BaSrPCl (space group R3m, no. 160) by TM -> heat of formation -1.76 eV atom⁻¹
Sn2CdS3 (space group Cmmm, no. 65), Amm2 order by HSE06 (remark: doubtful: it includes the strain energy of another functional's geometry) -> heat of formation -0.42 eV atom⁻¹
InPO4 (indium(III) phosphate) (space group P6222, no. 180) by PBEsol -> heat of formation -1.97 eV atom⁻¹
Sc2LiCu2 (space group I4/mmm, no. 139) by HSE06 -> heat of formation -0.10 eV atom⁻¹
C6H4BrN3 (space group Fdd2, no. 43) by rVV10 -> heat of formation 0.07 eV atom⁻¹
CePtZn2 (space group Cmcm) by PET-OMat-S (machine-learned potential) -> heat of formation -0.68 eV atom⁻¹
Ti3Co4Ag (space group R-3m, no. 166) by r2SCAN -> heat of formation -0.14 eV atom⁻¹
Pb3SeOI2 (space group Cm, no. 8) by HSE06 -> heat of formation -0.73 eV atom⁻¹
B7AlAs2Sb6 (space group Pm, no. 6) by PBEsol -> heat of formation 0.36 eV atom⁻¹
Ir3Ag2Cu2 (space group I4mm, no. 107) by vdW-DF3-opt2 (remark: doubtful: it includes the strain energy of another functional's geometry) -> heat of formation 0.20 eV atom⁻¹
Zr3TaMn8 (space group R3m, no. 160), spins ferromagnetic by r2SCAN (remark: doubtful: it includes the strain energy of another functional's geometry) -> heat of formation 0.03 eV atom⁻¹
ordered SnSe1.25S0.75 (space group Pm, no. 6) by optB86b-vdW (remark: doubtful: it includes the strain energy of another functional's geometry) -> heat of formation -0.41 eV atom⁻¹
C20H13Br2As (space group P-1, no. 2) by r2SCAN+D4 (remark: doubtful: it includes the strain energy of another functional's geometry) -> heat of formation 0.01 eV atom⁻¹
LiRuO3 (space group R-3) by vdW-DF (remark: doubtful: it includes the strain energy of another functional's geometry) -> heat of formation -1.46 eV atom⁻¹
BaNb5O8 (space group P4/m, no. 83) by HSE06 (remark: doubtful: it includes the strain energy of another functional's geometry) -> heat of formation -2.58 eV atom⁻¹
Cd2Al2SiGeO8F2 (space group C2, no. 5) by r2SCAN -> heat of formation -2.61 eV atom⁻¹
PbTa5Ge6 (space group Cmmm) by HSE06 (remark: doubtful: it includes the strain energy of another functional's geometry) -> heat of formation 0.11 eV atom⁻¹
C8H6N2O2Se4 (space group P-1) by PBEsol (remark: doubtful: it includes the strain energy of another functional's geometry) -> heat of formation -0.07 eV atom⁻¹
ordered MgW0.5Mo0.5 (space group P4mm, no. 99) by PBEsol -> heat of formation 0.29 eV atom⁻¹
Sr2HfSe4 (space group P21/m, no. 11) by r2SCAN -> heat of formation -1.92 eV atom⁻¹
MnBi2AlO6 (space group R3, no. 146) by rev-vdW-DF2 (remark: doubtful: it includes the strain energy of another functional's geometry) -> heat of formation -1.92 eV atom⁻¹
HfTi2C4 (space group Immm, no. 71) by BLYP (remark: doubtful: it includes the strain energy of another functional's geometry) -> heat of formation -0.06 eV atom⁻¹
ordered Pt3Te0.5Se3.5 (space group Cm, no. 8) by rVV10 -> heat of formation -0.30 eV atom⁻¹
CaLa2SnO6 (space group R-3, no. 148) by PBEsol -> heat of formation -2.91 eV atom⁻¹